Calculated properties

tetragonal Ca2Sc2InO2 (space group #139) was studied in r2SCAN, where its formation energy equals -1.9 eV per atom. Within r2SCAN, rhombohedral RbBiO3 (space group #148) is found to have a G of 25 GPa and a Young's modulus E of 66 GPa. rhombohedral KNa3Pb4Te2Se4 (space group #166) was studied in r2SCAN+rVV10, where its formation energy equals -0.8 eV per atom. Ir2GaAl (space group Fm-3m) was studied in r2SCAN, where its formation energy equals -0.7 eV per atom. Within r2SCAN+rVV10, NaAl3Ge (space group P4/nmm) is found to have a formation energy of -0.1 eV per atom. Within the study of doping limits (r2SCAN, against HSE06's band edges), trigonal Na2PdC2 (space group #164) is found to have an E_pin(p-type) − E_VBM of 1.45 eV and an upper limit of the Fermi level under n-type doping, measured down from the CBM of -1.73 eV. Within r2SCAN, orthorhombic In3GaO6 (space group #62) is found to have a density ρ of 6.82 g/cm³, an energy above the lowest-energy combination of other phases of 37 meV atom⁻¹ and a cohesive energy of the solid of 4.58 eV per atom. Within RPBE against the same mixture relaxed again, rhombohedral WB6O12 (space group #148) (compare: mixture) is found to have a RPBE reaction energy for formation from the competing phases of 36 meV atom⁻¹.